| compound | space group | case | functional | Seebeck coefficient at 600 K and an electron concentration of 10¹⁹ cm⁻³ (scattering rate proportional to the DOS) [μV/K] | Seebeck coefficient at 600 K and a hole concentration of 10¹⁹ cm⁻³ (scattering rate proportional to the DOS) [μV/K] |
|---|---|---|---|---|---|
| SiTeS | P21/c | temperature: 600, bands: hse06, doping: 19 | Boltzmann transport with scattering in proportion to the density of states (r2SCAN's bands fitted to HSE06's, with spin-orbit coupling) | -416 | 529 |
| Sr3P14 | #14 | temperature: 600, bands: hse06, doping: 19 | Boltzmann transport with scattering in proportion to the density of states (r2SCAN's bands fitted to HSE06's, with spin-orbit coupling) | -462 | 513 |